Calculated properties

* WInLaO₆(10-10) surface (P-31c, No. 163), terminated by In (out of InW), with 2 O, 2 O, W (out of InW) and 2 O beneath, from the bulk band edges: HSE06 IP 6.69 eV
* C₁₈H₁₀Cl₈CuF₄N₂S₂(001) surface (P-1, No. 2), H-terminated, with H (out of CH), C (out of CuC₂), C (out of CH), N, C, C (out of CCl) and H beneath, from the bulk band edges: HSE06 IP 6.59 eV
* Mg₂B₂₄C(110) surface (P-4n2, No. 118), terminated by half a plane of B, with Mg beneath, from the bulk band edges: HSE06 IP 4.82 eV
* Ca₃Ga₂Ge₄O₁₄ (calcium gallogermanate) (C2, No. 5), (100) surface, O-terminated, with Ca beneath, from the bulk band edges: HSE06 IP 8.58 eV
* GaInAg₂S₄(101) surface (I-4, No. 82), Ag-terminated, with S beneath, from the bulk band edges: r²SCAN IP 5.85 eV
* Tl2Fe3S4 (Ibam), (101) surface, ending in S over S, from the bulk band edges: r²SCAN IP 4.28 eV
* KScMo₂O₈ (potassium scandium double molybdate) (P-3m1, No. 164), (10-12) surface, terminated by half a plane of O, with half a plane of O and MoO₂ beneath, from the bulk band edges: HSE06 IP 8.80 eV
* RuSr₄O₆(01-12) surface (R-3c, No. 167), O-terminated, with Sr beneath, from the bulk band edges: r²SCAN IP 3.89 eV
* InCuTeS(011) surface (I2₁2₁2₁, No. 24), Te-terminated, with In beneath, from the bulk band edges: r²SCAN+rVV10 IP 4.81 eV
* VKCs₂F₆(11-20) surface (R-3m, No. 166), terminated by 2 F, with Cs₂KVF₂ beneath, from the bulk band edges: r²SCAN+U IP 4.63 eV
* K₂CoCl₄ (dipotassium tetrachlorocobaltate) (P2₁/c, No. 14), (001) surface, K-terminated, with Cl beneath, from the bulk band edges: r²SCAN+U+rVV10 IP 5.95 eV
* ZnMg₂Te₃(010) surface (Cc, No. 9), MgZnTe₂-terminated, with MgTe beneath, from the bulk band edges: HSE06 IP 6.16 eV
* Ge₃Te₂Se(10-10) surface (P3m1, No. 156), terminated by half a plane of GeTe, with GeSe beneath, from the bulk band edges: r²SCAN+rVV10 IP 4.71 eV
* TeSe2 (R-3m), (10-17) surface, ending in Se over Te, from the bulk band edges: r²SCAN+rVV10 IP 5.26 eV
* Cu₂AgPS₄(001) surface (I-42m, No. 121), terminated by half a plane of Cu, with 2 S beneath, from the bulk band edges: HSE06 IP 5.62 eV
* Y2OS2 (P21/c), (10-2) surface, ending in S over Y, from the bulk band edges: HSE06 IP 6.17 eV
* PtSm₂BaO₅(101) surface (P4/mbm, No. 127), Sm-terminated, with 2 O beneath, from the bulk band edges: r²SCAN (remark: 4f levels left out) IP 4.19 eV
* chalcopyrite SnMgSb₂(001) surface, terminated by half a plane of Sb, with MgSn beneath, from the bulk band edges: HSE06 IP 5.07 eV
* γ-manganese(IV) oxide(001) surface (C2/m, No. 12), O-terminated, with Mn beneath, from the bulk band edges: r²SCAN+U IP 7.78 eV
* AlCuTeSe(010) surface (Cc, No. 9), AlTeSe-terminated, with Cu beneath, from the bulk band edges: r²SCAN IP 5.09 eV
* Zn₂CdS₃(010) surface (Cc, No. 9), CdZnS-terminated, with S beneath, from the bulk band edges: HSE06 IP 6.66 eV
* ordered Sb₂Se₀.₇₅S₂.₂₅(01-1) surface (P-1, No. 2), terminated by 2 S, with Se beneath, from the bulk band edges: HSE06 IP 6.22 eV
* Cr₃NaO₈(10-1) surface (C2/m, No. 12), terminated by 2 O, with 2 O and Cr beneath, from the bulk band edges: HSE06 IP 8.39 eV
* FePSe(010) surface (P2₁/c, No. 14), PSe-terminated, with Fe beneath, from the bulk band edges: r²SCAN IP 5.02 eV
* ordered Sn₀.₅Ge₀.₅F₃(100) surface (Fm-3m, No. 225), F-terminated, with SnGeF₄ beneath, from the bulk band edges: HSE06 IP 8.54 eV
* TeSO5 (P-1), (001) surface, ending in O (out of SO) over O, O, S (out of SO) and O, from the bulk band edges: HSE06 IP 9.67 eV
* CuInSeS (Cc), (11-1) surface, ending in Se over In, from the bulk band edges: HSE06 IP 5.68 eV
* GaY₅S₉(010) surface (P-1, No. 2), terminated by half a plane of S, with S beneath, from the bulk band edges: HSE06 IP 7.40 eV
* Cs2TlBr5 (Pnma), (101) surface, ending in CsTlBr over Br, from the bulk band edges: r²SCAN+rVV10 IP 6.10 eV
* KSb₄F₁₃(110) surface (I-4, No. 82), terminated by half a plane of K, with F beneath, from the bulk band edges: HSE06 IP 8.07 eV
* K4HgAs2 (R-3m), (10-14) surface, ending in K over As, from the bulk band edges: r²SCAN+rVV10 IP 2.80 eV
* Bi3In5S12 (C2/m), (100) surface, ending in S over S and In, from the bulk band edges: HSE06 IP 6.82 eV